Compound; Symmetry; Case; Functional; Remark; Result; measured
freestanding (010)-oriented HfO2 thin film 2 cation layers thick, cut from the ferroelectric orthorhombic Pca2_1 phase; -; c-axis polarization, substitution of 2 F for one O on both sides of the slab (2 per side, cell area 26 Å²); LDA on r2SCAN+rVV10 geometries; "not checked against measurements; it may have no barrier to the lower form; only metastable"; "γ_surf (mean of both faces, relative to the crystal and free HF and H2O at 0 K) -0.9 J/m2; E_rel w.r.t. bulk monoclinic P21/c, HF(g) and H2O(g) at 0 K -711.3 meV per cation"; -
W; Im-3m; (855) surface, unreconstructed, vicinal to (211); r2SCAN+rVV10 on rescaled PBEsol geometries; "not checked against measurements; run without spin, though a magnetic state lies lower"; γ_surf 4.2 J/m2; W (Im-3m): mean surface energy = 2.9 J/m² (crystal-vapour)
M-phase (P21/c) Hf0.5Zr0.5O2 (011) film with 8 layers of metal ions and vacuum on both sides; -; alternating Hf and Zr planes, 3 HF adsorbed per 38 Å² cell on each surface; one-shot HSE06 on r2SCAN+rVV10 orbitals and geometries; not checked against measurements; "γ_surf (mean of both faces, relative to the crystal and free HF at 0 K) -0.9 J/m2; total energy referenced to the bulk monoclinic (P21/c) crystal and isolated HF molecules at T = 0 K -253.7 meV per cation; average adsorption energy E_ads per HF molecule, referenced to the clean slab (negative if favourable) -1.886 eV"; -
TiN(5 5 3) slab; Fm-3m; stepped surface vicinal to Ti-ended (111), unreconstructed, PBEsol ground-state edge termination at mid-range μ, 3-fold coordinated Ti as least-coordinated atom, 0.67 more N atoms per period than bulk and terraces; r2SCAN+rVV10 on rescaled PBEsol geometries; "not checked against measurements; run without spin, though a magnetic state lies lower"; γ_surf (chemical potentials midway between the pure elements' limits) 3.9 J/m2; -